DFT results

Formula	Case	Method	Remark	Result
V_O–S complex near the a-SiO₂/a-InGaZnO₄ interface	0.8 Å from interface 1 on the amorphous InGaZnO₄ side	r2SCAN meta-GGA	one site in one model; a metastable level in HSE06; the glass itself may hold the carrier; the same calculation in HSE06 missed its lab check	(+3/+2) charge transition level above the VBM of amorphous InGaZnO₄ 0.74 eV; (+2/+1) charge transition level above the VBM of amorphous InGaZnO₄ 1.13 eV; (+1/0) charge transition level above the VBM of amorphous InGaZnO₄ 0.54 eV
O vacancy in the vicinity of the a-InGaZnO₄/a-Al₂O₃ interface	5.1 Å from interface 2 on the amorphous Al₂O₃ side	TASK	one site in one model; one charge is only metastable; includes a wider rearrangement of the stack; a lower structure may be missing; the same calculation in HSE06 missed its lab check	(+2/+1) charge transition level above the VBM of amorphous InGaZnO₄ 4.52 eV; (+2/0) charge transition level above the VBM of amorphous InGaZnO₄ 3.50 eV
O vacancy in the vicinity of the a-InGaZnO₄/a-HfO₂ interface	2.8 Å from interface 2 in a-InGaZnO₄, coordinated by 1 Ga, 2 In and 1 Zn	HSE06 hybrid DFT	one site in one model; one charge is only metastable; the glass itself may hold the carrier; the defect moves or rebonds away from this site; not converged with the cell's size; a lower structure may be missing; this method missed its lab check	(+2/0) charge transition level above the VBM of amorphous InGaZnO₄ 3.16 eV; CTL (+2/0) depth below the a-InGaZnO₄ CBM -0.53 eV; (+2/0) charge transition level above the VBM of amorphous HfO₂ 2.62 eV; CTL (+2/0) depth below the a-HfO₂ CBM 2.94 eV